{"compound": "metal–ferroelectric–metal stack (P4mm KNbO₃ (001) film, CoAl (001) electrodes with Co termination, short-circuited)", "system": "16 cation planes, NbO₂/KO terminated (bottom/top), CsCl-type CoAl electrodes strained to the film, abrupt monodomain model, P pointing toward the top interface, planes counted from the interface P points away from", "method": "r2SCAN+rVV10", "remark": "not checked against measurements", "local cation–anion polar displacement normal to the interface at cation plane 1 [angstrom]": 0.05, "local cation–anion polar displacement normal to the interface at cation plane 2 [angstrom]": 0.10, "local cation–anion polar displacement normal to the interface at cation plane 3 [angstrom]": 0.12, "local cation–anion polar displacement normal to the interface at cation plane 4 [angstrom]": 0.08, "local cation–anion polar displacement normal to the interface at cation plane 5 [angstrom]": 0.13, "local cation–anion polar displacement normal to the interface at cation plane 6 [angstrom]": 0.08}
{"compound": "a shorted capacitor of polar (Pca21) Hf0.5Zr0.5O2 (111) between Rh(111) electrodes", "system": "6 cation planes thick, ordered alloy, fcc Rh strained to fit the film, abrupt single-domain model, polarization counted from cubic fluorite, with 1 O removed for each outermost cation at its top interface, polarized toward the top interface, planes counted from the interface that the polarization points away from", "method": "r2SCAN+rVV10", "remark": "not checked against measurements", "local cation–anion polar displacement normal to the interface at cation plane 1 [angstrom]": 0.11, "local cation–anion polar displacement normal to the interface at cation plane 2 [angstrom]": 0.15, "local cation–anion polar displacement normal to the interface at cation plane 3 [angstrom]": 0.14, "local cation–anion polar displacement normal to the interface at cation plane 4 [angstrom]": 0.14, "local cation–anion polar displacement normal to the interface at cation plane 5 [angstrom]": 0.13}
{"compound": "zero-bias MIM junction of FE Hf₀.₅Zr₀.₅O₂(001) (Pca2_1) with Mo(110) on both sides", "system": "8 cation planes thick, ordered alloy, bcc Mo strained to fit the film, abrupt single-domain model, polarization counted from cubic fluorite, with Mo in place of all the outermost cations and 1 O added for each outermost cation at its top interface, polarized away from the top interface, planes counted from the interface that the polarization points away from", "method": "r2SCAN+rVV10", "remark": "not checked against measurements; the film became distorted at an interface", "local cation–anion polar displacement normal to the interface at cation plane 1 [angstrom]": -0.13, "local cation–anion polar displacement normal to the interface at cation plane 2 [angstrom]": 0.21, "local cation–anion polar displacement normal to the interface at cation plane 3 [angstrom]": 0.21, "local cation–anion polar displacement normal to the interface at cation plane 4 [angstrom]": 0.23, "local cation–anion polar displacement normal to the interface at cation plane 5 [angstrom]": 0.23, "local cation–anion polar displacement normal to the interface at cation plane 6 [angstrom]": 0.24}
{"compound": "a shorted capacitor of polar (Pca21) ZrO2 (001) between Mo(110) electrodes", "system": "8 cation planes thick, bcc Mo strained to fit the film, abrupt single-domain model, polarization counted from cubic fluorite, with 1/2 O added and 1/2 H added for each outermost cation at its top interface, polarized away from the top interface, planes counted from the interface that the polarization points away from", "method": "r2SCAN+rVV10", "remark": "not checked against measurements", "local cation–anion polar displacement normal to the interface at cation plane 1 [angstrom]": 0.32, "local cation–anion polar displacement normal to the interface at cation plane 2 [angstrom]": 0.28, "local cation–anion polar displacement normal to the interface at cation plane 3 [angstrom]": 0.29, "local cation–anion polar displacement normal to the interface at cation plane 4 [angstrom]": 0.29, "local cation–anion polar displacement normal to the interface at cation plane 5 [angstrom]": 0.30, "local cation–anion polar displacement normal to the interface at cation plane 6 [angstrom]": 0.30}